{"compound": "W4SiC3", "space_group": "Fmm2", "method": "RPA@r2SCAN", "alloy formation enthalpy from the P-6m2 parent compounds WC and WSi [meV atom⁻¹]": 363.3}
{"compound": "W4Si3C", "space_group": "Fmm2", "method": "LDA", "remark": "doubtful: it includes the strain energy of another functional's geometry", "alloy formation enthalpy from the P-6m2 parent compounds WC and WSi [meV atom⁻¹]": 266.1}